According to GGA-PBEsol, a neutral Ga vacancy (site 1 of 4) in ordered Sc₀.₁₂₅Ga₀.₅Al₀.₃₇₅N (Pm, monoclinic) (32-atom cell, from the pure elements) (remark: doubtful: the cell, or its vacuum, may be too small for this result) has an E_f of 7.0 eV.

According to DFT-LDA, neutral interstitial C in CsNC (Amm2, orthorhombic) (36-atom cell, from the pure elements) (remark: doubtful: it includes the strain energy of another functional's geometry) has an E_f of -0.1 eV.

According to DFT-LDA, a neutral Si vacancy (site 3 of 4) in SiO2 (P1) (24-atom cell, Si-rich) (remark: doubtful: it includes the strain energy of another functional's geometry) has an E_f of 14.7 eV.

At the GGA-PBE level, a neutral C vacancy (next to 4 Si) in ordered Ge₀.₅SiSn₀.₅C (P3m1, trigonal) (24-atom cell, from the pure elements) shows an E_f of -0.8 eV.

At the GGA-PBE level, a neutral S vacancy in a sheet of WS2 (under +1.2% of biaxial strain in its plane, 36-atom cell, W-rich) shows an E_f of 1.6 eV.

According to PBE+D3(BJ), a neutral S vacancy in SrMg₂CS (P3m1, trigonal) (30-atom cell, from the pure elements) (remark: doubtful: it includes the strain energy of another functional's geometry) has an E_f of 4.4 eV.

At the GGA-PBE level, neutral H at an interstitial site in TiAl₄ (Immm, orthorhombic) (35-atom cell, Al-rich) shows an E_f of 0.0 eV.

At the r2SCAN meta-GGA level, a neutral Hf vacancy (site 2 of 2) in Hf3NbC4 (R-3m) (32-atom cell, from the pure elements) shows an E_f of 9.2 eV.

According to PET-OMAD-S (machine-learned potential), a neutral Ta vacancy in TaWSSe₃ (P3m1, trigonal) (24-atom cell, from the pure elements) (remark: doubtful: it includes the strain energy of another functional's geometry) has an E_f of 4.7 eV.

At the SevenNet-l3i5 (machine-learned potential) level, neutral Ti on the Ru site in CsCl-type TiRu (32-atom cell, Ru-rich) shows an E_f of 3.1 eV.

At the PET-OMat-S (machine-learned potential) level, a neutral Co vacancy in CoCuAl₂ (P4/mmm, tetragonal) (32-atom cell, from the pure elements) shows an E_f of 1.0 eV.

According to PET-OMAD-S (machine-learned potential), a neutral Hf-on-Zr antisite in HfZrN2 (P4/nmm) (32-atom cell, from the pure elements) has an E_f of 0.1 eV.

According to PET-MAD-S 1.6 (machine-learned potential), a neutral Sn interstitial in Sn3Ge (P-4m2) (under -1.6% of biaxial strain in the (001) plane, 32-atom cell, Ge-rich) has an E_f of 2.1 eV.

According to PW91, a neutral Co vacancy in VCoSi (F-43m, cubic) (24-atom cell, from the pure elements) (remark: doubtful: it includes the strain energy of another functional's geometry) has an E_f of 3.1 eV.

According to GGA-PBE, neutral Sc on the Ga site in Sc₃GaC (Pm-3m, cubic) (35-atom cell, from the pure elements) has an E_f of 3.8 eV.

At the MACE-MPA-0 (machine-learned potential) level, a neutral Cl vacancy in hexagonal LaCl3 (P63/m) (24-atom cell, La-rich) shows an E_f of -0.3 eV.